cubic La2O3 (No. 206), point defect Va(La)⁰ (site 2 of 2), 40 atoms per supercell
functional: GGA-PBEsol
net spin magnetization integrated over the cell: 3 μ_B
maximum spin magnetic moment on a single atom: 0.152 μ_B